Calculated properties

At the hybrid DFT (HSE06) level, LiCrSe2 in R-3m (remark: doubtful: it includes the strain energy of another functional's geometry) shows a formation energy of -1.10 eV/atom. At the hybrid DFT (HSE06) level, the (100) face of BaAg2InSe4 in #121 (3.6 Å film) shows a work function of 6.25 eV. At the r2SCAN+SOC level, neutral interstitial B in Ba2MgPd4Sb3 in #115 (30-atom cell) shows a density of states within about 0.4 eV of the Fermi level of 0.391 states/eV per atom. At the DFT-PBEsol level, a neutral Rh-on-Au antisite defect (site 2 of 2) in YRhAu2 in #119 (32-atom cell, from the pure elements) shows a formation energy of 0.89 eV. According to DFT (r2SCAN), Pd2Au8Ag in #12 has a volume of 17.0 Å³/atom. According to hybrid DFT (HSE06), Rb4InGa5 in Imm2 has a formation energy of -0.13 eV/atom. According to DFT-PBEsol, Ag on the In site in HfPd2In in #123 (under +1.6% of biaxial strain in the (001) plane (on the ordered crystal's own axes), 25% Ag) has a lattice constant a of 3.401 Å, a lattice constant c of 6.085 Å, a mean distance from the doped site to its 14 nearest neighbours of 3.063 Å and a change in volume per atom of -2.027 %. According to DFT (r2SCAN), K2MnReF12 in #166 has a largest spin moment on one atom of 2.767 μB.